DFT results

Compound, Space group, Case, Functional, Remark, Result
Zn3Al2SnO8, Cm, -, r2SCAN meta-GGA, -, calculated largest gap near E_F 2.348 eV; calculated gap between the highest occupied and lowest unoccupied levels 2.348 eV
InGaSe2, P3m1, "Ge_Ga (site 4 of 4), 8.33% Ge", PBEsol+D3(BJ), doubtful, net spin magnetization integrated over the cell 0.250 Bohr magnetons; largest atomic spin magnetic moment 0.031 Bohr magnetons
LiCu3Al4O8, C2, "Pb_Al (site 1 of 3), 1 in 8", DFT (PBEsol), -, lattice parameter along the a axis 7.607 Å; b-axis lattice constant 7.759 Å; unit-cell parameter c 6.358 Å; average distance from the impurity site to the 4 nearest atoms 2.390 Å; change in average atomic volume 4.113 %
GaAs, I-4m2, "neutral v_As, under -3% of biaxial strain in the (001) plane, 32-atom cell, As-rich", DFT (PBE), doubtful: it includes the strain energy of another functional's geometry, energy of formation 2.1 eV